We ran AM05 on the (110) NiPt3RhW surface [Cmcm] (thickness t = 8.1 Å) and found that its work function φ is 4.86 eV.
We ran r²SCAN on the (11-20) CoCuPt2 surface [R3m] (thickness t = 6.7 Å) and found that its work function φ is 4.75 eV.
When the (100) AgMo5 surface [P2/m] (thickness t = 5.3 Å) is calculated with HISS, the work function φ is 4.17 eV.
We ran r²SCAN on the (110) Hf5MoRu4 surface [P4/mmm] (thickness t = 6.8 Å) and found that its work function φ is 4.45 eV.